Compound & Symmetry & System & Functional & Remark & Result \\
\hline
Hf$_{2}$MnPd$_{9}$ & P4/mmm & - & PBEsol+DMFT & - & largest paramagnetic-state d-shell local moment at long times 4.154 μB; largest instantaneous d-shell moment m$_{inst}$ 4.225 μB \\
(110)-oriented Cu$_{4}$Mg$_{5}$Pd surface & P4/mmm & 4.4 Å thick film & HSE06 & - & electron work function 3.58 eV \\
IO$_{6}$PbSc & P312 & - & HSEsol & - & computed E$_{g}$^dir 3.238 eV \\
Nb4O5 & P42/nmc & (001) surface, 7.2 Å film & SG4 & - & electron work function 3.94 eV \\
PbRb$_{4}$SnZn$_{2}$ & Amm2 & neutral V$_\text{Sn}$ defect, 32 atoms per supercell, pure elements as reference & r2SCAN & - & E$_{form}$ 2.16 eV \\
(100)-oriented GaNi$_{2}$Pt surface & I$\bar{4}$m2 & 7.5 Å thick film & LDA & doubtful: it includes the strain energy of another functional's geometry & surface formation energy 2.28 J/m^2 \\
Cs$_{2}$SiZn & Cmcm & - & HSE06 & - & computed E$_{g}$^dir 1.054 eV \\
LaAgCdP2 & P3m1 & neutral Cd vacancy, 45-atom cell & HSE06 & - & computed largest energy gap near the Fermi level 1.048 eV; computed HOMO-LUMO gap 0.000 eV \\